Computed values

When Sn4Se3Te [Pm] (on the lattice of Ge4Se3Te) is calculated with r2SCAN+rVV10, the mean density of states in a window of roughly ±0.2 eV centred on EF is 0.071 states/eV per atom.
We ran PBE on CsCl-type CoFe and found that its mean density of states in a window of roughly ±0.2 eV centred on EF is 0.682 states/eV per atom, its ⟨vF⟩ is 4.022 10⁵ m/s, its near-EF spin polarization is -54.80 %, its largest local spin magnetic moment μ_spin is 2.801 μ_B and its energy relative to the Cmmm phase is -92.40 meV per atom. As measured, it has an ordered moment of 2.9 μB (for Fe).
We ran WC on Co1 O1 Pd1 Se1 [R3m, #160] (+1.5% uniaxial strain along [0001], other dimensions held) and found that its mean density of states in a window of roughly ±0.2 eV centred on EF is 0.729 states/eV per atom and its ⟨vF⟩ is 1.950 10⁵ m/s.
We ran PBEsol on N2 Nb1 Ti1 [C2/m, #12] (+1.5% uniaxial strain along [010]) and found that its mean density of states in a window of roughly ±0.2 eV centred on EF is 0.403 states/eV per atom, its ΔE vs. the undeformed cell is 2.652 meV per atom and its tension-positive uniaxial stress is 5.858 GPa.
We ran LDA (VWN) on HfSi (hafnium monosilicide) [Pnma, #62] (on the lattice of TiSi) and found that its mean density of states in a window of roughly ±0.2 eV centred on EF is 0.197 states/eV per atom.
We ran r2SCAN on Ir1 Rh1 [Pmmm, #47] (-0.5% uniaxial strain along [001]) and found that its mean density of states in a window of roughly ±0.2 eV centred on EF is 1.075 states/eV per atom, its ΔE vs. the undeformed cell is 0.599 meV per atom and its tension-positive uniaxial stress is -2.653 GPa.
We ran revTPSS on Fe2PtNi [Pmmm] and found that its mean density of states in a window of roughly ±0.2 eV centred on EF is 0.637 states/eV per atom, its ⟨vF⟩ is 4.226 10⁵ m/s, its near-EF spin polarization is -50.57 % and its largest local spin magnetic moment μ_spin is 2.831 μ_B.
We ran revPBE on L12 HfIr₃ and found that its mean density of states in a window of roughly ±0.2 eV centred on EF is 0.717 states/eV per atom and its ⟨vF⟩ is 4.813 10⁵ m/s.
We ran PBE on As1 I1 Ni1 Pt1 [P3m1, #156] (at 6 GPa) and found that its mean density of states in a window of roughly ±0.2 eV centred on EF is 0.552 states/eV per atom and its ⟨vF⟩ is 3.815 10⁵ m/s.
We ran rVV10 on CoPd3Si4 [Pm] (at 8 GPa) and found that its mean density of states in a window of roughly ±0.2 eV centred on EF is 0.278 states/eV per atom.
We ran WC on Ag1 Cu1 In2 [Pmm2, #25] and found that its mean density of states in a window of roughly ±0.2 eV centred on EF is 0.310 states/eV per atom and its ⟨vF⟩ is 9.177 10⁵ m/s.
We ran r2SCAN on B2 PtAl [Pm3̄m, #221] and found that its mean density of states in a window of roughly ±0.2 eV centred on EF is 0.309 states/eV per atom and its ⟨vF⟩ is 10.71 10⁵ m/s.
When Ta2AsP [Imm2] (+0.5% uniaxial strain along [010]) is calculated with RPBE, the mean density of states in a window of roughly ±0.2 eV centred on EF is 0.139 states/eV per atom.
When Co2 Mn1 Pt1 [Pmm2, #25] is calculated with PBE, the mean density of states in a window of roughly ±0.2 eV centred on EF is 1.361 states/eV per atom, the ⟨vF⟩ is 2.001 10⁵ m/s, the near-EF spin polarization is -15.33 % and the largest local spin magnetic moment μ_spin is 3.132 μ_B.
When Ga1 In1 P1 Sb1 [R3m, #160] (-1.5% uniaxial strain along [11-20]) is calculated with PBE, the mean density of states in a window of roughly ±0.2 eV centred on EF is 0.163 states/eV per atom, the ⟨vF⟩ is 3.676 10⁵ m/s, the ΔE vs. the undeformed cell is 0.946 meV per atom and the tension-positive uniaxial stress is -0.750 GPa.
We ran PBE on K1 La1 Nb2 O6 [P4/mmm, #123] (+1% biaxial strain in the (100) plane, other dimensions held) and found that its mean density of states in a window of roughly ±0.2 eV centred on EF is 0.302 states/eV per atom, its ΔE vs. the undeformed cell is 3.260 meV per atom and its ⟨σ∥⟩ (tension positive) is 4.150 GPa.
We ran PW91 on Co1 Cu1 Pd1 [P3̄m1, #164] (+1.5% biaxial strain in the (0001) plane) and found that its mean density of states in a window of roughly ±0.2 eV centred on EF is 0.953 states/eV per atom, its near-EF spin polarization is -64.84 % and its largest local spin magnetic moment μ_spin is 1.800 μ_B.
When Nb1 Ta1 [Pm3̄m, #221] is calculated with PBE, the mean density of states in a window of roughly ±0.2 eV centred on EF is 1.461 states/eV per atom, the ⟨vF⟩ is 5.513 10⁵ m/s, the Hill shear modulus is 49.52 GPa, the polycrystalline Young's modulus (Hill) is 136.6 GPa, the elastic stiffness c11 is 264.6 GPa and the elastic stiffness c12 is 150.0 GPa.
When CuSbSe₂ (copper antimony diselenide) [R3m, #160] is calculated with PBEsol, the mean density of states in a window of roughly ±0.2 eV centred on EF is 0.477 states/eV per atom and the ⟨vF⟩ is 4.530 10⁵ m/s.
We ran PBEsol on Au1 In1 Pd1 Pt1 [Pmm2, #25] (-1% biaxial strain in the (001) plane) and found that its mean density of states in a window of roughly ±0.2 eV centred on EF is 0.282 states/eV per atom and its ⟨vF⟩ is 8.460 10⁵ m/s.
When AuCo4In3 [P-6m2] (at 2.5 GPa) is calculated with r2SCAN, the mean density of states in a window of roughly ±0.2 eV centred on EF is 0.854 states/eV per atom, the near-EF spin polarization is -63.91 % and the largest local spin magnetic moment μ_spin is 2.107 μ_B.
When Ba3 La1 Pb2 [Immm, #71] is calculated with RPBE, the mean density of states in a window of roughly ±0.2 eV centred on EF is 0.978 states/eV per atom.
When cubic Laves phase NbCo₂ (+2% biaxial strain in the (001) plane) is calculated with RPBE, the mean density of states in a window of roughly ±0.2 eV centred on EF is 1.700 states/eV per atom.
When In3 S1 Te2 [P3̄m1, #164] (+1.5% biaxial strain in the (0001) plane) is calculated with r2SCAN, the mean density of states in a window of roughly ±0.2 eV centred on EF is 0.430 states/eV per atom, the ΔE vs. the undeformed cell is 2.515 meV per atom and the ⟨σ∥⟩ (tension positive) is 1.000 GPa.
When Co2PtNi2 [R3m] (+2.4% biaxial strain in the (0001) plane) is calculated with LDA (VWN), the mean density of states in a window of roughly ±0.2 eV centred on EF is 1.304 states/eV per atom, the near-EF spin polarization is -73.17 % and the largest local spin magnetic moment μ_spin is 1.776 μ_B.
When Co1 Nb1 Ru5 Ta1 [Immm, #71] (+3% uniaxial strain along [100]) is calculated with r2SCAN, the mean density of states in a window of roughly ±0.2 eV centred on EF is 1.105 states/eV per atom, the ΔE vs. the undeformed cell is 12.69 meV per atom and the tension-positive uniaxial stress is 9.167 GPa.
When an isolated sheet of Sc1 Te10 V1 (+1.6% biaxial strain in its plane) is calculated with PBE, the mean density of states in a window of roughly ±0.2 eV centred on EF is 0.380 states/eV per atom, the near-EF spin polarization is 33.82 %, the largest local spin magnetic moment μ_spin is 1.149 μ_B, the ΔE vs. the undeformed cell is 4.209 meV per atom and the average in-plane stress (tensile positive) is 0.947 N/m.
When FeCo6 [R-3m] is calculated with PBEsol, the mean density of states in a window of roughly ±0.2 eV centred on EF is 1.118 states/eV per atom, the near-EF spin polarization is -60.32 % and the largest local spin magnetic moment μ_spin is 2.253 μ_B.
We ran PBE on monoclinic Cr₃Se₄ (-0.8% uniaxial strain along [010]) and found that its mean density of states in a window of roughly ±0.2 eV centred on EF is 0.329 states/eV per atom, its near-EF spin polarization is 74.38 %, its largest local spin magnetic moment μ_spin is 3.368 μ_B, its ΔE vs. the undeformed cell is 0.392 meV per atom and its tension-positive uniaxial stress is -0.730 GPa. In the lab, unstrained Cr3Se4 (C2/m) shows an ordered moment of 4 μB (for Cr, 4.2 K, Cr I site).
We ran r2SCAN on C1 Mo1 N1 Ti1 [R3m, #160] and found that its mean density of states in a window of roughly ±0.2 eV centred on EF is 0.369 states/eV per atom and its ⟨vF⟩ is 5.450 10⁵ m/s.
When Al1 As1 In1 N1 [R3m, #160] is calculated with PBE, the mean density of states in a window of roughly ±0.2 eV centred on EF is 0.094 states/eV per atom.
When Al3 Co1 Cu3 [R3m, #160] (-1.2% biaxial strain in the (0001) plane) is calculated with PBEsol, the mean density of states in a window of roughly ±0.2 eV centred on EF is 0.500 states/eV per atom, the near-EF spin polarization is -8.55 %, the largest local spin magnetic moment μ_spin is 0.517 μ_B, the ΔE vs. the undeformed cell is 3.309 meV per atom and the ⟨σ∥⟩ (tension positive) is -3.438 GPa.